compound; system; method; remark; result
aqueous reaction H3PO4 + Zn(OH)(OSn(OH)3)(H2O)2 → Zn(OH)(OP(O)(OH)2)(H2O)2 + Sn(OH)4; undissociated species, c = 1 mol/L, pure H2O as implicit solvent only; DLPNO-CCSD(T)/CBS//B3LYP-D4 plus ωB97M-V/SMD solvation; checked against only a few measurements; ΔG at 25 °C -70.6 kJ mol⁻¹
N on O's site in amorphous InGaZnO4 of low density (5.53 g/cm³); at an O site originally bonded to Zn at 1.96 Å, In at 2.05 Å, In at 2.07 Å; HISS; "a learned potential made the glass; not checked against measurements, and a related check on crystals missed; a single hole may be bound too weakly; one site in one model; includes a lasting rearrangement of the glass"; effective correlation energy U_eff 1.27 eV